First-principles data

Within GLLB-SC, cubic perovskite SrSnO3 (remark: doubtful) is found to have a hole eff. mass (directional harmonic avg.) of 1.332 m_e.
Within LDA, ordered In0.8Al0.2N in I4/mmm, tetragonal is found to have a hole eff. mass (directional harmonic avg.) of 0.597 m_e.
SnPtS4 in C2/m, monoclinic ((001) in-plane biaxial strain of +1.5%) was studied in LDA (remark: doubtful), where its hole eff. mass (directional harmonic avg.) equals 0.702 m_e.
Within optB88-vdW, LuScSi2O7 in C2 is found to have a hole eff. mass (directional harmonic avg.) of 2.646 m_e.
Within vdW-DF-cx, Rb2Te in P63/mmc (at 1.5 GPa) is found to have a hole eff. mass (directional harmonic avg.) of 0.414 m_e.
Within rev-vdW-DF2, thortveitite-type In2Ge2O7 (remark: doubtful) is found to have a hole eff. mass (directional harmonic avg.) of 1.276 m_e.
Experimentally, unstrained SiC (α, hexagonal, P63mc) has a hole mass of 1 m_e. Within PBEsol, 10H-SiC in P3m1, trigonal (-1% axial strain in the [0001] direction) is found to have a hole eff. mass (directional harmonic avg.) of 0.641 m_e, an E_strain of 1.819 meV/atom and a uniaxial stress (+ tensile, − compressive) of -5.441 GPa.
Within PBEsol, Ba3ZrSn2O9 in P4/mmm, tetragonal ((001) in-plane biaxial strain of +1.2%) is found to have a hole eff. mass (directional harmonic avg.) of 1.329 m_e.
Y3Sc4InN8 in Pm, monoclinic was studied in vdW-DF-C09, where its hole eff. mass (directional harmonic avg.) equals 0.419 m_e.
Measurements on CdS (wurtzite, P63mc) find a hole mass of 0.8 m_e. CdS in P63mc, hexagonal was studied in PBEsol, where its hole eff. mass (directional harmonic avg.) equals 0.286 m_e.
MgMnO2 in Cm, monoclinic was studied in SCAN (remark: not the ground state), where its hole eff. mass (directional harmonic avg.) equals 2.576 m_e and its highest spin moment of any atom equals 4.484 Bohr magnetons.
Within PBE, Li2SrMgP2O8 in P-3 (remark: doubtful) is found to have a hole eff. mass (directional harmonic avg.) of 5.834 m_e.